Calculations on Ga incorporated on the Al sublattice (Ga_Al) (12-fold site) in cubic Fe5Al8 [I-43m, #217] (1 out of 16) with GGA-PBEsol yield a DOS near EF (about ±0.4 eV) of 0.542 states/eV per atom, a spin polarisation in the vicinity of the Fermi level of -48.90 %, a total spin moment per cell of 14.55 Bohr magnetons and a max. atomic spin moment ms of 1.848 Bohr magnetons.